First-principles data

Task: estimate the r²SCAN result for the 155Gd Mössbauer spectrum of Gd3NbO7 (Pc).
Answer: mean isomer shift δ with respect to a source in SmPd3 0.50 mm/s

Q: What does r2SCAN+rVV10 shifted to the HSE06 gap give for C38H32As2 (C2)?
A: The energy at which direct absorption first reaches 1 per micrometre is 4.45 eV, the calculated absorption onset relative to the band gap is 0.03 eV, the energy at which direct absorption first reaches 10 per micrometre is 4.64 eV, the direct optical absorption coefficient α at λ = 589 nm is 0.00 per μm and the ideal PCE at 0.5 μm absorber thickness (direct transitions only) is 0.0 %.

Q: What does r2SCAN+rVV10 shifted to the HSE06 gap give for GdYH2I4 (P-6m2)?
A: The RI at 589 nm (polarization ⊥ c) is 2.32 and the refractive index along the c axis at 589 nm is 2.30.

Q: What does r²SCAN give for calcium magnesium iron hydride (Ca4Mg4Fe3H22) (P-43m, no. 215)?
A: The Mg NQCC (absolute value) is 4.49 MHz, the position of the highest-frequency peak in the magnesium NQR spectrum is 1.35 MHz, the zz component of the Fe electric-field-gradient tensor in its principal axis system is 1.90 ×10²¹ V/m² and the EFG asymmetry parameter η at the Fe site is 0.00.

Q: What does r²SCAN give for the Ta-In compound Ta7In (Cmmm, no. 65)?
A: The calculated band gap with SOC is 0.00 eV.

Task: estimate the r2SCAN shifted to the HSE06 gap result for Sr2LaGa11O20 (Cm).
Answer: refractive index in the long-wavelength limit 1.81, ion-clamped dielectric constant 3.28, real refractive index (589 nm) 1.84, long-wavelength Δn 0.033, birefringence at 589 nm 0.034 and Abbe number (ν_d) 43

Task: estimate the r2SCAN+rVV10 result for Zn2MnTe3 (P3m1).
Answer: enthalpy of formation -0.53 eV per atom

Task: estimate the r2SCAN + spin-orbit coupling result for silver copper zirconium telluride (AgCuZrTe3) (C2/m, no. 12).
Answer: spin-orbit-induced spin splitting in the valence band 0.00 meV, spin-splitting coefficient α_VB 0.00 eV Å, spin-orbit-induced spin splitting in the conduction band 0.00 meV and spin-splitting coefficient α_CB 0.00 eV Å

Q: What does r²SCAN give for terbium iron silicide (TbFe2Si2) (I4/mmm, no. 139)?
A: The Re(ε) at 633 nm is 1.8 and the optical dielectric constant (imaginary part, 633 nm) is 15.

Q: What does r²SCAN give for the La-Ir compound LaIr (Cmcm, no. 63)?
A: The average interband dielectric loss factor ε″ over the 800–2500 nm band is 41.

Q: What does r2SCAN+rVV10 give for SrPoO3·H2O (P21/c, no. 14)?
A: The calculated minimum direct band gap with spin-orbit coupling is 3.77 eV.

Q: What does r²SCAN give for BPPd6 (R-3, no. 148)?
A: The elastic constant C11 is 210 GPa, the elastic constant C12 is 154 GPa, the elastic constant C13 is 138 GPa, the elastic constant C33 is 182 GPa, the elastic constant C44 is 53.6 GPa and the elastic constant C14 is -13.0 GPa.